Computed values

DD-RSH-CAM predicts that Fe on Ge's site in diamond-cubic Ge (space group Fd-3m) has a nearest-neighbour distance d_NN of Fe (neighbour: Ge), charge 0 of 2.45 Å, a Fe off-site displacement, q = 0 of 0.12 Å, a nearest-neighbour distance d_NN of Fe (neighbour: Ge), charge -1 of 2.44 Å, a Fe off-site displacement, q = -1 of 0.09 Å, a nearest-neighbour distance d_NN of Fe (neighbour: Ge), charge -2 of 2.42 Å and a Fe off-site displacement, q = -2 of 0.07 Å.